Simulation summary

orthorhombic ZrTa$_2$Au (space group Ama2, No. 40) was studied in PBEsol, where its mean separation ⟨d⟩ between tantalum and its 14 closest neighbors equals 3.056 Å.